AlTa2O6 in Cmmm was studied in r2SCAN, where its volume equals 10.7 Å³ per atom.
CrB-type NdPt was studied in r2SCAN, where its formation energy equals -1.25 eV per atom. Experiment gives NdPt (phase not stated) a formation enthalpy of -208.8 kJ/mol (298 K, high temperature calorimetry).